Simulation summary

Formula; Space group; Case; Functional; Result
NaLaTe2; R3m; -; PBEsol; "frequency of the lowest Γ-point optical mode (negative values denote imaginary frequencies) 82.58 cm-1; lattice thermal conductivity (κ_xx + κ_yy + κ_zz)/3 at 300 K 1.625 W/(m·K); lattice contribution to the thermal conductivity normal to the c axis at 300 K 2.028 W/(m·K); phonon thermal conductivity along the c-axis at 300 K 0.819 W/(m·K); directionally averaged lattice thermal conductivity at 300 K without isotope scattering 1.634 W/(m·K)"
MgGeO3; P21/m, #11; +3.6% biaxial strain in the (001) plane; SevenNet-0+D3(BJ) (machine-learned potential); frequency of the lowest Γ-point optical mode (negative values denote imaginary frequencies) 80.79 cm-1
PtVGe; P21/m, #11; +3% biaxial strain in the (100) plane; PBEsol; frequency of the lowest Γ-point optical mode (negative values denote imaginary frequencies) 84.92 cm-1
IrCrTa2; P4/mmm, #123; at 16 GPa; r2SCAN; frequency of the lowest Γ-point optical mode (negative values denote imaginary frequencies) 120.3 cm-1
SnAu4Ag; F-43m, #216; -; MACE-MPA-0 (machine-learned potential); frequency of the lowest Γ-point optical mode (negative values denote imaginary frequencies) -40.56 cm-1
VB4; Immm, #71; -; PET-OMat-S (machine-learned potential); frequency of the lowest Γ-point optical mode (negative values denote imaginary frequencies) 417.4 cm-1
Al2CuNiZn2Ti2; P-4m2, #115; -; SevenNet-l3i5 (machine-learned potential); frequency of the lowest Γ-point optical mode (negative values denote imaginary frequencies) 22.70 cm-1
YbNa2Cl4; I4/mmm, #139; -; PBEsol; frequency of the lowest Γ-point optical mode (negative values denote imaginary frequencies) -86.07 cm-1